(130)-oriented orthorhombic Au2Ca3Ge3 surface (Cmcm)
functional: r2SCAN
surface energy: 0.8 J/m²

(10-10)-oriented trigonal BiGaO6Te surface (P312)
functional: r2SCAN
surface energy: 0.9 J/m²